Calculated properties

Crystal & Case & Theory & Remark & Result \\
\hline
Q³ α-cristobalite SiO$_2$(101) surface (4.9 SiOH nm⁻²) & band of the wag of NH2 bonded to Hf (one mode per cell) at the reacting site after the step O-HfI3* + NH3 → O-HfI2(NH2)* + HI (earlier: HfI4 binds at O-H and loses I as HI), simulation cell of 1.6 nm² & r²SCAN+rVV10 & not checked against measurements; the product may have lower forms; less sure, as it couples to atoms that were held & I$_{IR}$ per cell (E ⊥ surface) 33 km/mol \\
(0001) face of beta-Si$_3$N$_4$ carrying 6.0 OH sites and 6.0 NH sites per nm² & band of the antisymmetric Hf-Cl stretch of Cl bonded to Hf (2 modes per cell) at the reacting site after the step O-H* + HfCl4 → O-HfCl3* + HCl, simulation cell of 1.5 nm² & r²SCAN+rVV10 & not checked against measurements; the product may have lower forms; less sure, as it couples to atoms that were held & I$_{IR}$ per cell (E ⊥ surface) 14 km/mol \\
unpassivated Si(100) reconstructed into asymmetric dimers with p(2×2) periodicity & band of the skeletal bend at N bonded to two C, Hf and Si (mixed with the skeletal bend at Si bonded to N and three Si; Hf-N stretch of N bonded to two C, Hf and Si; one mode per cell) at the reacting site after the step HfCp(NMe2)3 → Hf(C5H5)(NMe2)2* + NMe2*, simulation cell of 1.2 nm² & PBEsol & not checked against measurements; the product may have lower forms; rough, from few k-points & total in-plane IR intensity per cell (both components added) 100 km/mol \\
pristine Mo(110) slab & band of the bend of CH bonded to two C and Mo (the 6th highest in wavenumber of 6 such; 2 modes per cell) at the reacting site after the step aniline → NHPh* + H* (aniline dissociates at a bond to H), simulation cell of 1.1 nm² & r²SCAN+rVV10 & not checked against measurements; the product may have lower forms & I$_{IR}$ per cell (E ⊥ surface) 6.5 km/mol \\